Computed values

1. diamond cubic Si [Fd-3m], Zn on Si's site next to interstitial F, charge 0, spin 1/2, about Cs symmetry, nucleus: Si with 4 Si at 2.35 to 2.36 Å, 5.77 Å from the atom with the most spin: PBEsol on HSE06 geometries (remark: the isotropic part lacks core polarization) isotropic ²⁹Si hyperfine coupling a -9.06 MHz, axial ²⁹Si hyperfine coupling b (A∥ = a + 2b) -1.49 MHz